- gas-phase ion-pair formation e⁻ + BH(NMe2) → BH⁻ + NMe2⁺ + e⁻: PBE0-D3(BJ)//ωB97X-D3(BJ) (remark: not checked against measurements; a ground state's spin is unsure; the ion is taken intact, though it has a lower isomer) Eth (thermochemical, 0 K) 13.20 eV
- formation of the RhO⁺/F⁻ ion pair in electron collisions with free RhOF molecules: B2GP-PLYP-D3(BJ)//ωB97X-D3(BJ) (remark: not checked against measurements) Eth (thermochemical, 0 K) 9.30 eV
- gas-phase ion-pair formation e⁻ + ZnMe(OSiH3) → ZnMe⁺ + SiH3O⁻ + e⁻: ωB97M-V//ωB97X-D3(BJ) (remark: not checked against measurements) Eth (thermochemical, 0 K) 8.75 eV
- the gas-phase dissociative ionization e⁻ + Rh(EtCp) → Rh + EtCp⁺ + 2 e⁻: ωB97M-V//ωB97X-D3(BJ) (remark: not checked against measurements; a ground state's spin is unsure; an atom's spin-orbit lowering may be too small) Eth (thermochemical, 0 K) 11.15 eV
- gas-phase dissociative ionization e⁻ + Ta(NtBu)Br2 → Ta(NtBu)Br⁺ + Br + 2 e⁻: PBE0-D3(BJ)//ωB97X-D3(BJ) (remark: not checked against measurements) Eth (thermochemical, 0 K) 11.43 eV
- gas-phase dissociative ionization e⁻ + HfCl3(OMe) → HfCl2(OMe) + Cl⁺ + 2 e⁻: r2SCAN-D4//ωB97X-D3(BJ) (remark: not checked against measurements) Eth (thermochemical, 0 K) 18.32 eV
- the gas-phase dissociative ionization e⁻ + TiCl(NMe2) → Ti(NMe2)⁺ + Cl + 2 e⁻: CCSD(T)//ωB97X-D3(BJ) (remark: not checked against measurements) Eth (thermochemical, 0 K) 11.15 eV
- dissociative ionization of gaseous MoFCl5 into MoCl5 + F⁺ + 2 e⁻ by electron impact: ωB97M-V//ωB97X-D3(BJ) (remark: not checked against measurements) Eth (thermochemical, 0 K) 19.94 eV
- the gas-phase ion-pair formation e⁻ + TaHCl2 → TaHCl⁺ + Cl⁻ + e⁻: B2GP-PLYP-D3(BJ)//ωB97X-D3(BJ) (remark: not checked against measurements) Eth (thermochemical, 0 K) 9.22 eV
- Se⁺ + H⁻ ion-pair channel in gas-phase electron–SeH collisions: B2GP-PLYP-D3(BJ)//ωB97X-D3(BJ) (remark: not checked against measurements) Eth (thermochemical, 0 K) 12.23 eV
- gas-phase ion-pair formation e⁻ + Sn(OMe)2 → Sn(OMe)⁺ + OCH3⁻ + e⁻: CCSD(T)//ωB97X-D3(BJ) (remark: not checked against measurements) Eth (thermochemical, 0 K) 8.49 eV
- dissociative ionization of gaseous IrOCl3 into IrOCl2 + Cl⁺ + 2 e⁻ by electron impact: CCSD(T)//ωB97X-D3(BJ) (remark: not checked against measurements; some of this molecule's thresholds have a large triples correction) Eth (thermochemical, 0 K) 14.96 eV
- the gas-phase dissociative electron attachment e⁻ + Ta(OMe)3 → Ta(OMe)2⁻ + OCH3: PBE0-D3(BJ)//ωB97X-D3(BJ) (remark: not checked against measurements; a ground state's spin is unsure) Eth (thermochemical, 0 K) 4.28 eV
- formation of the LaCl2(AsH3)⁺/Cl⁻ ion pair in electron collisions with free LaCl3(AsH3) molecules: B2GP-PLYP-D3(BJ)//ωB97X-D3(BJ) (remark: not checked against measurements) Eth (thermochemical, 0 K) 7.33 eV
- gas-phase dissociative electron attachment e⁻ + MoO2MeCl → MoO2Cl⁻ + CH3: r2SCAN-D4//ωB97X-D3(BJ) (remark: not checked against measurements; a ground state's spin is unsure) Eth (thermochemical, 0 K) 0.58 eV
- gas-phase dissociative electron attachment e⁻ + MoCp2H → MoCp2⁻ + H: r2SCAN-D4//ωB97X-D3(BJ) (remark: not checked against measurements) Eth (thermochemical, 0 K) 2.16 eV
- the gas-phase ion-pair formation e⁻ + RhI → Rh⁺ + I⁻ + e⁻: PBE0-D3(BJ)//ωB97X-D3(BJ) (remark: not checked against measurements; an atom's spin-orbit lowering may be too small) Eth (thermochemical, 0 K) 7.22 eV
- gas-phase ion-pair formation e⁻ + ZnH(OSiMe3) → ZnH⁺ + OSiMe3⁻ + e⁻: B2GP-PLYP-D3(BJ)//ωB97X-D3(BJ) (remark: not checked against measurements) Eth (thermochemical, 0 K) 9.60 eV
- polar dissociation of an isolated Mo(CO)4(NH3) molecule to Mo(CO)3(NH3)⁻ and CO⁺ by electron impact: B2GP-PLYP-D3(BJ)//ωB97X-D3(BJ) (remark: not checked against measurements) Eth (thermochemical, 0 K) 14.81 eV
- the gas-phase dissociative ionization e⁻ + MoO2Cl → MoOCl + O⁺ + 2 e⁻: r2SCAN-D4//ωB97X-D3(BJ) (remark: not checked against measurements) Eth (thermochemical, 0 K) 20.15 eV
- gas-phase dissociative ionization e⁻ + Ir(EtCp)(C2H4) → Ir(EtCp)⁺ + C2H4 + 2 e⁻: ωB97M-V//ωB97X-D3(BJ) (remark: not checked against measurements) Eth (thermochemical, 0 K) 9.13 eV
- gas-phase dissociative ionization e⁻ + Me2O → OCH3 + CH3⁺ + 2 e⁻, parent molecule: dimethyl ether: CCSD(T)//ωB97X-D3(BJ) Eth (thermochemical, 0 K) 13.33 eV
- gas-phase dissociative electron attachment e⁻ + Pt(MeCp) → Pt⁻ + MeCp: PBE0-D3(BJ)//ωB97X-D3(BJ) (remark: not checked against measurements) Eth (thermochemical, 0 K) 0.73 eV
- the gas-phase dissociative electron attachment e⁻ + IrO2H → Ir(O)H + O⁻: CCSD(T)//ωB97X-D3(BJ) (remark: not checked against measurements; some of this molecule's thresholds have a large triples correction) Eth (thermochemical, 0 K) 4.73 eV